[mBJ] Pb2HfTiO6 (I4/m): calculated smallest direct gap = 3.086 eV
[PBE+U] KEuSb3 (Fddd): magnetic moment per atom = 0.0 Bohr magnetons per atom